Simulation summary

Compound, Symmetry, System, Theory, Remark, Result
Cd2HgSnTe4, P1, -, r²SCANh, -, calculated smallest direct gap 1.498 eV
MgPbSnSe3, P3m1, -, DFT-LDA, doubtful: the gap is so narrow that the bands may be crossed or inverted, calculated smallest direct gap 0.171 eV
PtHgF6, R-3, uniaxial strain ε = +0.8% along [0001], HSE06 hybrid DFT, -, "calculated smallest direct gap 3.673 eV; energy relative to the unstrained cell 0.269 meV/atom; uniaxial stress, positive in tension 0.217 GPa"
CaBi2O6, P-31m, "biaxially strained by +1% in the (10-10) plane, cell otherwise fixed", MN15, -, calculated smallest direct gap 4.614 eV
C6H8B2Se4, P-1, -, DD-PBE0, -, calculated smallest direct gap 4.238 eV
CaPbAg4Ge2S8, P222, -, MN15, -, calculated smallest direct gap 3.250 eV
K4Na2SbBi, P-6m2, uniaxial strain ε = -2.4% along [1-100], PBE0, -, calculated smallest direct gap 1.191 eV
NaLiZnTe2, P3m1, -, WC, -, calculated smallest direct gap 0.784 eV
CdHfSi2O7, C2, -, v2-sregTM, -, calculated smallest direct gap 4.021 eV
CAl4I6O, R3m, -, HSEsol, -, calculated smallest direct gap 2.489 eV; hole mass (harmonic mean over directions) 0.840 m_e
CdSrSc4O8, P-31m, -, r2SCAN meta-GGA, -, calculated smallest direct gap 1.190 eV
Sr4PbO5, I4/mmm, -, TASK, -, calculated smallest direct gap 1.845 eV
C8H10N2, P2_1/c, pressurized to 6 GPa, HSE06+D3(BJ), -, calculated smallest direct gap 6.999 eV; hole mass (harmonic mean over directions) 1.231 m_e
C2H8ClN5O, P-1, -, B3PW91, -, calculated smallest direct gap 6.309 eV
P4SeO7, P-1, -, HSE06+D3(BJ), -, calculated smallest direct gap 4.561 eV
LiZrRhSi, F-43m, -, LDA (VWN), -, calculated smallest direct gap 1.875 eV